Formula & Symmetry & System & Theory & Remark & Result \\
\hline
Ca5Ir3O12 & P-62m & Li substituting for Ca (6-fold site), 1 in 10 & PBEsol & - & DOS within ~0.4 eV of E$_F$ 0.576 states/eV per atom \\
rhombohedral Hf$_2$TaAlC$_3$ & No. 160 & neutral vacancy on the aluminum sublattice, 28-atom simulation cell & r2SCAN+SOC & - & DOS within ~0.4 eV of E$_F$ 0.308 states/eV per atom \\
trigonal Ca$_3$Pd$_2$Ga$_3$Ge & No. 157 & neutral germanium-on-gallium antisite, 27-atom simulation cell & PBEsol & - & DOS within ~0.4 eV of E$_F$ 0.393 states/eV per atom \\
tetragonal V$_2$CrCo & No. 123 & neutral vacancy on the chromium sublattice, 32-atom simulation cell & r2SCAN & doubtful & DOS within ~0.4 eV of E$_F$ 0.795 states/eV per atom; spin polarisation in the vicinity of the Fermi level 58.63 %; cell spin magnetic moment 9.227 μ_B; highest spin moment of any atom 1.355 μ_B \\